Computed values

Calculations on BiLaO₆Ra₂ (Fm3̄m, No. 225) with HSE yield a theoretical smallest direct band-gap energy Eg,dir of 3.87 eV.

With r²SCAN, we obtain for BaCo2OS2 (Pmmn) a largest local moment of 2.13 μ_B, a magnetization of 0.00 T and an energetic preference for ferromagnetism over the lowest-lying alternative ordering of -116 meV per magnetic atom.